Computed values

HSE06 ΔSCF on r²SCAN+rVV10 geometries predicts that a C atom (in C5HF6O2; bonded to O and 2 C; one of 2 alike) of reacted hexafluoroacetylacetone (enol) (split into C5HF6O2 (on Hf) and H (on O)) on aminated monoclinic HfO2(001), with 3.8 bridging NH2 and 3.8 bridging OH per nm² (coverage 0.95 per nm²) (remark: its lab check passed, but had no case like this; the surface is metastable, as it has a lower form; other products may be lower; less sure, as electrons probably drifted into a level that the hole pulls down) has a BE(C 1s) relative to E_vac of the surface prior to adsorption (single-line experimental calibration) of 292.24 eV.

HSE06 ΔSCF on r²SCAN+rVV10 geometries predicts that a C atom (bonded to 3 H and Al; one of 2 alike) of intact adsorbed AlMe2(OiPr) on siloxane-bridged α-quartz SiO2(0001), bare (at a coverage of 0.70/nm²) (remark: its lab check passed, but had no case like this) has a BE(C 1s) relative to E_vac of the surface prior to adsorption (single-line experimental calibration) of 289.06 eV.

RPBE ΔSCF on r²SCAN+rVV10 geometries predicts that a C atom (in C6H18N3Sn; bonded to 3 H and N; one of 6 alike) of reacted Sn(NMe2)4 (split into C6H18N3Sn (on Cu) and C2H6N (on Cu)) on pristine copper (100) substrate (at a coverage of 0.99/nm²) (remark: its lab check passed, but had no case like this; other products may be lower) has a binding energy of the C 1s photoemission line (zero at the Fermi level, calibrated using one measured line) of 285.37 eV.

HSE06 ΔSCF on r²SCAN+rVV10 geometries predicts that a C atom (in C2H6N; bonded to 3 H and N; C-N 1.45 Å) of reacted ZrCp(NMe2)3 (split into C9H17N2Zr (on Al and N) and C2H6N (on Al)) on pristine AlN (10-10) facet (at a coverage of 0.59/nm²) (remark: its lab check passed, but had no case like this; other products may be lower) has a BE(C 1s) relative to E_vac of the surface prior to adsorption (single-line experimental calibration) of 289.97 eV.

r²SCAN ΔSCF on r²SCAN+rVV10 geometries gives a C atom (bonded to 2 H, C and Al, and to Ti of the surface) of intact adsorbed AlEt3 on clean anatase-TiO2(101) slab (at a coverage of 0.86/nm²) (remark: its lab check passed, but had no case like this; at best metastable, as a reacted form is lower) a BE(C 1s) relative to E_vac of the surface prior to adsorption (single-line experimental calibration) of 288.75 eV.

RPBE ΔSCF on r²SCAN+rVV10 geometries gives a C atom (in C2H5; bonded to 3 H and C) of reacted ZnEt2 (split into C2H5Zn (on Ru) and C2H5 (on Ru)) on O-precovered Ru(0001) (0.25 ML, hcp sites, 2×2) (at a coverage of 0.57/nm²) (remark: its lab check passed, but had no case like this; other products may be lower) a binding energy of the C 1s photoemission line (zero at the Fermi level, calibrated using one measured line) of 284.39 eV.

PBEsol ΔSCF on r²SCAN+rVV10 geometries gives a C atom (in C6H18N3Sn; bonded to 3 H and N; one of 6 alike) of the adsorbed product of the step Si-H* + Sn(NMe2)4 → Si-Sn(NMe2)3* + HNMe2 on Si0.5Ge0.5(100)-(2×1) with the dangling bond of every dimer atom saturated by one H (at a coverage of 0.82/nm²) (remark: its lab check passed, but had no case like this; one random arrangement of the alloy; the product may have lower forms) a BE(C 1s) relative to E_vac of the surface prior to adsorption (single-line experimental calibration) of 289.81 eV.